When U2O4BrCl3 (C2/m) is calculated with r2SCAN+U, the calculated density is 3.32 g/cc.
When B2 LuMg (Pm-3m) is calculated with r2SCAN meta-GGA, the calculated density is 6.44 g/cc, the formation energy with respect to competing phases is -6 meV per atom, the cohesive energy of the solid is 3.07 eV/atom and the N(E<sub>F</sub>) is 1.00 per eV per atom.
We ran r2SCAN meta-GGA on V2ReO6 (P42/mnm) and found that its calculated density is 6.86 g/cc, its formation energy with respect to competing phases is 15 meV per atom, its cohesive energy of the solid is 6.07 eV/atom and its N(E<sub>F</sub>) is 0.34 per eV per atom.
When Hg1 Li2 Sn1 (P4/nmm) is calculated with r2SCAN meta-GGA, the calculated density is 7.05 g/cc, the cohesive energy of the solid is 2.04 eV/atom and the N(E<sub>F</sub>) is 0.20 per eV per atom.
When RbFeF4 (P4/mbm) is calculated with r2SCAN+U, the calculated density is 3.89 g/cc.
Measurements on AuBr (phase not stated) find a density of 7.9 g/cm³. We ran rev-vdW-DF2 on P-aurous bromide and found that its calculated density is 8.30 g/cc and its formation energy with respect to competing phases is 15 meV per atom.
We ran r2SCAN meta-GGA on Eu1 Pd1 Rh1 (Imma) and found that its calculated density is 10.64 g/cc, its formation energy with respect to competing phases is 26 meV per atom, its cohesive energy of the solid is 4.51 eV/atom and its N(E<sub>F</sub>) is 1.24 per eV per atom.
When Co1 Ga1 Ni2 (I4/mmm) is calculated with r2SCAN meta-GGA, the calculated density is 9.11 g/cc, the formation energy with respect to competing phases is 66 meV per atom, the cohesive energy of the solid is 4.40 eV/atom and the N(E<sub>F</sub>) is 0.37 per eV per atom.
When Ga3 Ir1 (Pm-3n) is calculated with DFT (PBE), the calculated density is 10.93 g/cc, the cohesive energy of the solid is 4.06 eV/atom and the N(E<sub>F</sub>) is 0.33 per eV per atom.
We ran r2SCAN+U on Cr3 Ga2 O8 (R-3m) and found that its calculated density is 5.20 g/cc, its formation energy with respect to competing phases is 74 meV per atom and its N(E<sub>F</sub>) is 0.21 per eV per atom.
We ran r2SCAN meta-GGA on Hf3Zr2Sn3B (P63/mcm) and found that its calculated density is 9.99 g/cc, its formation energy with respect to competing phases is 1 meV per atom, its cohesive energy of the solid is 5.81 eV/atom and its N(E<sub>F</sub>) is 0.55 per eV per atom.
When D03 YMg3 (Fm-3m) is calculated with DFT (PBE), the calculated density is 2.74 g/cc, the formation energy with respect to competing phases is -14 meV per atom, the cohesive energy of the solid is 2.26 eV/atom and the N(E<sub>F</sub>) is 0.51 per eV per atom.
When Bi1 Hg1 K1 (Pnma) is calculated with DFT-LDA, the calculated density is 8.22 g/cc and the N(E<sub>F</sub>) is 0.07 per eV per atom.
When NbMoF8 (Cmmm) is calculated with r2SCAN+U, the calculated density is 4.42 g/cc and the formation energy with respect to competing phases is 130 meV per atom.
We ran r2SCAN+U on Ag1 Ce1 F6 Rb2 (P2<sub>1</sub>/c) and found that its calculated density is 4.51 g/cc and its formation energy with respect to competing phases is 127 meV per atom.
We ran r2SCAN+rVV10 on Ti<sub>2</sub>NCl<sub>2</sub> MXene and found that its calculated density is 3.96 g/cc, its formation energy with respect to competing phases is -30 meV per atom, its cohesive energy of the solid is 5.42 eV/atom and its N(E<sub>F</sub>) is 0.31 per eV per atom.
As measured, LaScO3 (Pnma) has a density of 5.786 g/cm³ (perovskite, from unit-cell volume). We ran DFT (PBE) on orthorhombic lanthanum scandium oxide (Pnma) and found that its calculated density is 5.69 g/cc, its formation energy with respect to competing phases is -31 meV per atom and its cohesive energy of the solid is 7.06 eV/atom.
When Ba2 Na2 O5 Sn1 (P-4m2) is calculated with r2SCAN meta-GGA, the calculated density is 5.34 g/cc and the cohesive energy of the solid is 4.50 eV/atom.
We ran DFT (PBE) on monoclinic ytterbium orthoniobate and found that its calculated density is 7.41 g/cc, its formation energy with respect to competing phases is -58 meV per atom, its cohesive energy of the solid is 6.40 eV/atom and its N(E<sub>F</sub>) is 0.57 per eV per atom.
When Mn2 Na3 O5 (P-1) is calculated with r2SCAN+U, the calculated density is 4.03 g/cc and the formation energy with respect to competing phases is 34 meV per atom.
When Hf1 N5 Sc1 Ti2 (Cm) is calculated with DFT (PBEsol), the calculated density is 6.33 g/cc.
When Fe1 K2 O3 (C2/c) is calculated with r2SCAN+U, the calculated density is 3.30 g/cc.
We ran r2SCAN+rVV10 on In1 Rb2 Se4 Tl1 (I-42m) and found that its calculated density is 5.54 g/cc, its formation energy with respect to competing phases is 2 meV per atom and its cohesive energy of the solid is 3.15 eV/atom.
When La2 Mn3 O9 Y1 (Pnma) is calculated with r2SCAN+U, the calculated density is 6.21 g/cc and the formation energy with respect to competing phases is 13 meV per atom.
We ran r2SCAN meta-GGA on Mg1 O4 Re1 (C2/m) and found that its calculated density is 7.11 g/cc, its formation energy with respect to competing phases is 10 meV per atom and its cohesive energy of the solid is 5.61 eV/atom.
We ran r2SCAN+rVV10 on ZnSiTe3 (Pcca) and found that its calculated density is 4.91 g/cc and its cohesive energy of the solid is 3.02 eV/atom.
When Cl6 Cu1 Mn1 Rb2 (C2/m) is calculated with r2SCAN+U+rVV10, the calculated density is 3.28 g/cc and the formation energy with respect to competing phases is 14 meV per atom.
We ran r2SCAN meta-GGA on CoBe4Ga (F-43m) and found that its calculated density is 5.20 g/cc, its formation energy with respect to competing phases is -38 meV per atom and its cohesive energy of the solid is 3.98 eV/atom.
When B2 Hg2 O5 (P-1) is calculated with r2SCAN meta-GGA, the calculated density is 6.84 g/cc, the formation energy with respect to competing phases is 34 meV per atom and the cohesive energy of the solid is 4.65 eV/atom.
We ran r2SCAN+rVV10 on monogermane (GeH<sub>4</sub>) (C2/c) and found that its calculated density is 2.81 g/cc, its formation energy with respect to competing phases is 246 meV per atom and its cohesive energy of the solid is 2.44 eV/atom.
We ran DFT (PBE) on TlSnCl3 (Pnma) and found that its calculated density is 4.11 g/cc, its formation energy with respect to competing phases is 11 meV per atom and its cohesive energy of the solid is 2.96 eV/atom.
When As2 Cd1 Ra2 (Cmc2<sub>1</sub>) is calculated with r2SCAN+rVV10, the calculated density is 6.85 g/cc, the formation energy with respect to competing phases is -48 meV per atom and the cohesive energy of the solid is 3.19 eV/atom.